{"formula": "Ni2 S6 Ta9", "sg": "P-62m, No. 189", "xc": "r2SCAN", "real part of the relative permittivity at 633 nm": 2.2, "dielectric loss factor ε″ at 633 nm wavelength": 20}
{"formula": "Ca3 Cu2 In7", "sg": "R-3m, No. 166", "xc": "r2SCAN", "real part of the relative permittivity at 633 nm": -11, "dielectric loss factor ε″ at 633 nm wavelength": 20}
{"formula": "Ba2 Bi3 Ca1 Pd4", "sg": "P-4m2, No. 115", "xc": "r²SCAN+rVV10", "real part of the relative permittivity at 633 nm": 0.04, "dielectric loss factor ε″ at 633 nm wavelength": 12}
{"formula": "Mo3 Ta2 V2", "sg": "C2/m, No. 12", "xc": "r2SCAN", "real part of the relative permittivity at 633 nm": -2.2, "dielectric loss factor ε″ at 633 nm wavelength": 26}
{"formula": "NiAs (nickel arsenide)", "sg": "P-6m2, No. 187", "xc": "r2SCAN", "real part of the relative permittivity at 633 nm": -8.5, "dielectric loss factor ε″ at 633 nm wavelength": 14}
{"formula": "Rb3Sr(BO3)2", "sg": "P-3m1", "xc": "r2SCAN", "real part of the relative permittivity at 633 nm": 2.0, "dielectric loss factor ε″ at 633 nm wavelength": 0.01}
{"formula": "Cu4 Mg1 Ni1 Zn2", "sg": "P4/mmm, No. 123", "xc": "r2SCAN", "real part of the relative permittivity at 633 nm": -13, "dielectric loss factor ε″ at 633 nm wavelength": 16}
{"formula": "Y3Ru2Al9", "sg": "Immm", "xc": "r2SCAN", "real part of the relative permittivity at 633 nm": 3.3, "dielectric loss factor ε″ at 633 nm wavelength": 21}